First-principles data

With PET-MAD-S 1.6+D3(BJ) (machine-learned potential), we obtain for BiSb₃Te₆ (space group R3m, rhombohedral) (+1.2% axial strain in the [11̄00] direction) a strain energy Es of 0.560 meV/atom and a uniaxial stress (+ tensile, − compressive) of 0.468 GPa.

Calculations on ordered Mg₀.₂₅Zn₀.₇₅O (space group P3m1, trigonal) (uniaxial [0001] strain of +2%, laterally clamped) with rigid-ion Morse (force field) yield a strain energy Es of 2.428 meV/atom and a uniaxial stress (+ tensile, − compressive) of 3.337 GPa.

With GGA-PBEsol, we obtain for Ba₂TiSnO₆ (space group P4/mmm, tetragonal) ((110) in-plane biaxial strain of +3%) (remark: doubtful) a strain energy Es of 21.49 meV/atom.

Calculations on In₂PO₅ (space group P1̄, triclinic) ((001) in-plane biaxial strain of -1.5%) with GGA-PBEsol yield a strain energy Es of 4.106 meV/atom and a mean biaxial stress (tension positive) of -3.232 GPa.